Calculated properties

Crystal	Symmetry	Case	Functional	Result
CuCa₂O₂Br₂	-	neutral v_{Br} in a sheet, cell size N_atoms = 28	PBEsol	thickness between the outermost atoms 6.065 Å; avg. 1NN radial relaxation around the defect (+ outward, − inward) 0.085 Å; maximum host-atom displacement Δr_max 0.143 Å
LiOH	P4/nmm, tetragonal	two-dimensional structure, 1L nanosheet	r²SCAN+D3(BJ)	thickness between the outermost atoms 3.602 Å; unit cell dimension a 3.509 Å
BiSbTe₃	-	neutral v_{Te} (next to 1 Bi and 2 Sb) in a sheet, cell size N_atoms = 20	PBEsol	thickness between the outermost atoms 7.369 Å; avg. 1NN radial relaxation around the defect (+ outward, − inward) -0.053 Å; maximum host-atom displacement Δr_max 0.117 Å
Tl₄HF₃	-	two-dimensional structure	PBE	thickness between the outermost atoms 3.143 Å; unit cell dimension a 5.402 Å; mean F–neighbor distance (5 nearest neighbors) 2.708 Å; mean H–neighbor distance (5 nearest neighbors) 2.675 Å
WS₂	-	neutral v_{W} in a sheet, cell size N_atoms = 36	PBE	thickness between the outermost atoms 3.156 Å; avg. 1NN radial relaxation around the defect (+ outward, − inward) 0.063 Å; maximum host-atom displacement Δr_max 0.078 Å
C	-	N_{C} in a sheet, dopant: N, 5.56%	PBE	thickness between the outermost atoms 0.000 Å; mean dopant–neighbour distance over the 3 closest atoms 1.416 Å; per-atom area change ΔA/A0 -0.676 %
BiSb₃Se₄Te₂	-	neutral v_{Se} (site 2 of 4) in a sheet, cell size N_atoms = 20	PBEsol	thickness between the outermost atoms 7.109 Å; avg. 1NN radial relaxation around the defect (+ outward, − inward) -0.040 Å; maximum host-atom displacement Δr_max 0.113 Å
ScSnSbTe₄	-	neutral v_{Te} (next to 3 Sb) in a sheet, cell size N_atoms = 28	LDA	thickness between the outermost atoms 10.57 Å; avg. 1NN radial relaxation around the defect (+ outward, − inward) -0.160 Å; maximum host-atom displacement Δr_max 0.173 Å
Sb2Se3	-	neutral Se vacancy (site 2 of 3) in a sheet, 30-atom cell	PBE	thickness between the outermost atoms 5.858 Å; avg. 1NN radial relaxation around the defect (+ outward, − inward) -0.129 Å; maximum host-atom displacement Δr_max 0.323 Å
BiSbS3	-	neutral Sb vacancy in a sheet, 20-atom cell	r2SCAN	thickness between the outermost atoms 6.543 Å; avg. 1NN radial relaxation around the defect (+ outward, − inward) 0.033 Å; maximum host-atom displacement Δr_max 0.564 Å
In₂ZnS₄	-	neutral v_{S} (next to 3 In and 1 Zn) in a sheet, cell size N_atoms = 28	PBE	thickness between the outermost atoms 9.783 Å; avg. 1NN radial relaxation around the defect (+ outward, − inward) -0.264 Å; maximum host-atom displacement Δr_max 1.267 Å
TiS₂	-	Al_{Ti} in a sheet, dopant: Al, 14.3%	PBEsol	thickness between the outermost atoms 2.859 Å; mean dopant–neighbour distance over the 6 closest atoms 2.406 Å; per-atom area change ΔA/A0 -0.318 %
TiZrSe₂Te₂	-	I_{Se} (next to 2 Ti and 1 Zr) in a sheet, dopant: I, 8.33%	PBE	thickness between the outermost atoms 3.611 Å; mean dopant–neighbour distance over the 3 closest atoms 2.980 Å; per-atom area change ΔA/A0 0.926 %
paralaurionite (HPbOCl)	-	two-dimensional structure, 1L nanosheet	rev-vdW-DF2	thickness between the outermost atoms 3.985 Å; unit cell dimension a 4.059 Å; cell length b 10.54 Å
MoWS₄	-	Ga_{W} in a sheet, dopant: Ga, 25%	PBEsol	thickness between the outermost atoms 3.151 Å; mean dopant–neighbour distance over the 6 closest atoms 2.466 Å; per-atom area change ΔA/A0 2.711 %
NbW2S6	-	neutral S vacancy (next to 1 Nb and 2 W) in a sheet, 27-atom cell	r2SCAN	thickness between the outermost atoms 3.175 Å; avg. 1NN radial relaxation around the defect (+ outward, − inward) 0.137 Å; maximum host-atom displacement Δr_max 0.422 Å
GeCrTe₃	-	neutral v_{Cr} in a sheet, cell size N_atoms = 30	PBEsol	thickness between the outermost atoms 3.630 Å; avg. 1NN radial relaxation around the defect (+ outward, − inward) 0.145 Å; maximum host-atom displacement Δr_max 0.154 Å
MoTe₂	-	As_{Te} in a sheet, dopant: As, 7.14%	r2SCAN	thickness between the outermost atoms 3.709 Å; mean dopant–neighbour distance over the 3 closest atoms 2.550 Å; per-atom area change ΔA/A0 -1.279 %
HfSeTe	-	neutral v_{Hf} in a sheet, in-plane strain εxx = εyy = +4.8%, 36 atoms per cell	PBE	thickness between the outermost atoms 3.262 Å; avg. 1NN radial relaxation around the defect (+ outward, − inward) 0.231 Å; maximum host-atom displacement Δr_max 0.413 Å
GaSe	-	neutral Ga-on-Se antisite in a sheet, 36-atom cell	PBE	thickness between the outermost atoms 4.923 Å; avg. 1NN radial relaxation around the defect (+ outward, − inward) 0.158 Å; maximum host-atom displacement Δr_max 0.191 Å
GaInSe₂	-	neutral v_{In} in a sheet, cell size N_atoms = 32	PBE	thickness between the outermost atoms 5.178 Å; avg. 1NN radial relaxation around the defect (+ outward, − inward) 0.012 Å; maximum host-atom displacement Δr_max 0.779 Å
HfS₂	-	neutral v_{Hf} in a sheet, cell size N_atoms = 36	LDA	thickness between the outermost atoms 2.903 Å; avg. 1NN radial relaxation around the defect (+ outward, − inward) -0.014 Å; maximum host-atom displacement Δr_max 0.068 Å
Sn₂GeS₂Se₄	-	neutral Ge_{Sn} (next to 3 S and 3 Se) in a sheet, cell size N_atoms = 27	PBEsol	thickness between the outermost atoms 3.175 Å; avg. 1NN radial relaxation around the defect (+ outward, − inward) -0.117 Å; maximum host-atom displacement Δr_max 0.143 Å
CaH₄CdO₄	P2/m, monoclinic	two-dimensional structure, 3L	PBE+D3(BJ)	thickness between the outermost atoms 13.69 Å; mean interlayer distance 4.721 Å
GaLiNaH₂	-	(110) surface slab, ca. 8 Å thick, in the ordered crystal's own setting, outermost Na sites occupied by Rb	PBE	thickness between the outermost atoms 8.531 Å; nearest-neighbor distance between a substituted site and the rest of the film 2.608 Å
CoCl₂	-	neutral v_{Cl} in a sheet, cell size N_atoms = 36	PBE	thickness between the outermost atoms 2.761 Å; avg. 1NN radial relaxation around the defect (+ outward, − inward) 0.271 Å; maximum host-atom displacement Δr_max 0.275 Å
SnHfS₄	-	Cl_{S} (next to 2 Hf and 1 Sn) in a sheet, dopant: Cl, 6.25%	PBEsol	thickness between the outermost atoms 3.039 Å; mean dopant–neighbour distance over the 3 closest atoms 2.752 Å; per-atom area change ΔA/A0 1.268 %
WSSe	-	neutral W vacancy in a sheet, 36-atom cell	r2SCAN	thickness between the outermost atoms 3.264 Å; avg. 1NN radial relaxation around the defect (+ outward, − inward) 0.053 Å; maximum host-atom displacement Δr_max 0.127 Å
BiSb₃Te₆	-	neutral v_{Te} (site 3 of 6) in a sheet, cell size N_atoms = 20	LDA	thickness between the outermost atoms 7.318 Å; avg. 1NN radial relaxation around the defect (+ outward, − inward) -0.150 Å; maximum host-atom displacement Δr_max 0.303 Å
HfSSe	-	neutral v_{Hf} in a sheet, cell size N_atoms = 36	PBE	thickness between the outermost atoms 3.136 Å; avg. 1NN radial relaxation around the defect (+ outward, − inward) 0.146 Å; maximum host-atom displacement Δr_max 0.280 Å
SnGeS₄	-	neutral v_{S} in a sheet, cell size N_atoms = 24	PBE	thickness between the outermost atoms 3.156 Å; avg. 1NN radial relaxation around the defect (+ outward, − inward) -0.172 Å; maximum host-atom displacement Δr_max 0.353 Å
Sb₄SeTe₅	-	neutral Se_{Te} (site 2 of 3) in a sheet, cell size N_atoms = 20	PBE	thickness between the outermost atoms 7.407 Å; avg. 1NN radial relaxation around the defect (+ outward, − inward) -0.025 Å; maximum host-atom displacement Δr_max 0.059 Å